crystal & system & theory & remark & E_HOMO at R = 0.125 Å [eV] \\
\hline
isolated neutral Ne–Al diatomic system & in the lowest electronic state located & scalar-relativistic r2SCAN & the basis may hold a barely bound electron too tightly & -0.88 \\